## CH2OH adsorbed on Ru(0001) precovered with 11.8 F per nm², 1.02 nm² cell
rev-vdW-DF2 results
remark: the layer rearranges into a higher form than its reference, and a lower one may exist
net Bader charge on the adsorbate: 0.10 e
work function change on adsorption: -0.18 eV
highest harmonic wavenumber of the adsorbate: 3061 cm-1

## NH3 adsorbed on the Mo(321) surface with 2.4 preadsorbed Cp ligands per nm², simulation cell of 1.67 nm² in the surface plane
rev-vdW-DF2 results
remark: the layer has a lower arrangement that the search missed
net Bader charge on the adsorbate: 0.03 e
work function change on adsorption: -0.16 eV
highest harmonic wavenumber of the adsorbate: 3438 cm-1

## Rh(acac)(cod) adsorbed on Rh(111) precovered with 11.4 Al per nm², 1.57 nm² cell, acac: acetylacetonate, cod: 1,5-cyclooctadiene
rev-vdW-DF2 results
remark: a bond is so stretched that an adsorbate may be little more than its pieces; the layer has a lower arrangement that the search missed; the search may have missed a lower arrangement of the layer
net Bader charge on the adsorbate: -3.59 e
work function change on adsorption: -0.83 eV
highest harmonic wavenumber of the adsorbate: 3048 cm-1